{"compound": "TiSnS4(001) surface", "space_group": "P21/c", "system": "12.2 Å film", "method": "HSE06", "computed electronic band gap [eV]": 0.67}
{"compound": "MnNi2Zn(110) surface", "space_group": "Fm-3m", "system": "8.0 Å film", "method": "HSE06", "net spin moment [μB/atom]": 1.34}